## wurtzite AlN in P63mc, Ag on Al's site, charge 0, spin 1, about C1 symmetry, nucleus: N with 3 Al at 1.83 to 1.87 Å and 1 Ag at 2.12 Å, 3.49 Å from the atom with the most spin
r²SCAN on HSE06 geometries results
remark: in a test radical the isotropic part was over 25% off the all-electron value
a_iso(¹⁴N): 7.90 MHz
¹⁴N anisotropic hyperfine constant b (A∥ = a + 2b): 5.61 MHz

## wurtzite GaN, (Be_Ga–Be_Ga) defect complex, charge -1, spin 1/2, about Cs symmetry, nucleus: N with 1 Be at 1.77 Å and 2 Ga at 1.94 Å, with the most spin
PBEsol on HSE06 geometries results
a_iso(¹⁴N): 18.8 MHz
¹⁴N anisotropic hyperfine constant b (A∥ = a + 2b): 30.2 MHz
e²Qq/h (¹⁴N): 3.62 MHz
spin-up minus spin-down electron count in the atom's Voronoi cell: 0.666 electrons

## h-BN in P6₃/mmc, (Si_B–V_N) defect complex, at the measured lattice, charge +1, spin 1/2, about C2 symmetry, nucleus: N with 3 B at 1.41 to 1.45 Å, 1.41 Å from the atom with the most spin, mean of 2 alike
DD-PBE0 on HSE06 geometries results
a_iso(¹⁴N): 13.6 MHz
¹⁴N anisotropic hyperfine constant b (A∥ = a + 2b): 2.45 MHz
e²Qq/h (¹⁴N): -0.30 MHz
spin-up minus spin-down electron count in the atom's Voronoi cell: 0.030 electrons